Simulation summary

HSE06 run on O-site vacancy near the SiO2 (nitrided)/SiC (4H, polar faces) interface, defect 2.3 Å deep in amorphous SiO2 from interface no. 2, nitridated SiO2 on the C face of (000-1) 4H-SiC, at a site bound to 2 Si (remark: one site in one model; a metastable level; not converged with the cell's size; this method missed its lab check) finished: trap energy ET − EV for the +2/+1 transition, with EV of 4H-SiC = 1.47 eV, +2/+1 defect level measured down from the conduction-band bottom of 4H-SiC = 1.66 eV, Fermi level above the amorphous SiO2 VBM at which charge states +2 and +1 have equal formation energy = 3.76 eV, E_CBM(a-SiO2) − ε(+2/+1) = 3.71 eV